First-principles data

compound, symmetry, case, method, result
Ag5Se2Cl, C2/m, -, HSE06, theoretical smallest direct gap 2.373 eV; hole mass (harmonic mean over directions) 0.825 m_e
HfSn2S2Se4, "Cm, no. 8", "+2.4% uniaxial strain along [010], other dimensions held", HSE06+D3, "theoretical smallest direct gap 1.616 eV; energy relative to the unstrained cell 5.402 meV/atom; uniaxial stress, positive in tension 2.647 GPa"
ReMoVSe5Te, Cm, +3.6% shear strain between [010] and [100], rev-vdW-DF2, theoretical smallest direct gap 0.804 eV
zincblende Si0.5Ge0.5, "F-43m, no. 216", -1% uniaxial strain along [001], PBE0, theoretical smallest direct gap 3.347 eV